Calculated properties

compound  space group  system  functional  remark  result
intermetallic Ca₈Mg₂Rh (001)  C2/m  6.7 Å slab  GGA-PBEsol  -  density of states within about 0.2 eV of the Fermi level 1.085 states/eV per atom
intermetallic Hf₆CuZn₅ (001)  Immm  20.7 Å slab  r2SCAN meta-GGA  -  density of states within about 0.2 eV of the Fermi level 0.681 states/eV per atom
Au2Cu  I4/mmm  -  GGA-PBEsol  -  density of states within about 0.2 eV of the Fermi level 0.271 states/eV per atom; mean Fermi velocity 10.51 10⁵ m/s
FeNi6  R-3  -  HLE17  -  density of states within about 0.2 eV of the Fermi level 1.091 states/eV per atom; spin polarisation near the Fermi level -77.91 %; largest spin moment on one atom 3.075 μB
Mg5Zn  P-6m2  (11-20) surface, 6.3 Å film  HSE06 hybrid DFT  -  density of states within about 0.2 eV of the Fermi level 0.398 states/eV per atom
intermetallic Ga₃Bi  P6₃/mmc  -  r2SCAN meta-GGA  doubtful: it relaxed to a cell whose proportions differ from the given one's by over 8%  density of states within about 0.2 eV of the Fermi level 0.384 states/eV per atom
intermetallic Pt₃Zn₂  -  slab model of the (0001) surface, t_film ≈ 11 Å, surface ∥ parent {111}_cubic, outermost Pt → Ni  SCAN+rVV10  -  density of states within about 0.2 eV of the Fermi level 0.694 states/eV per atom
intermetallic RhZnSn (110)  F-43m  10.7 Å slab  HSE06 hybrid DFT  doubtful  density of states within about 0.2 eV of the Fermi level 0.395 states/eV per atom